Simulation summary

formula, system, method, remark, harmonic wavenumber [cm⁻¹]
(101) surface of α-cristobalite SiO2 with 4.9 Q³ silanols/nm², "band of the O-H stretch of OH bonded to Si (the higher in wavenumber of 2 such; one mode per cell) at the reacting site after the step Zn-O-H* + HfCl4 → Zn-O-HfCl3* + HCl (earlier: ZnMe2 binds at O-H and loses Me as CH4, then H2O replaces the grafted group's Me with OH, releasing CH4), slab model with a cell area of 1.6 nm²", GGA-PBEsol, such values missed their lab check in r2SCAN+rVV10; the product may have lower forms, 3732